First-principles data

VFe5S8 (Pm) by DFT-r2SCAN => distance from vanadium to the closest atom in its first coordination shell 2.191 Å, longest V–neighbour distance in the first coordination sphere 2.392 Å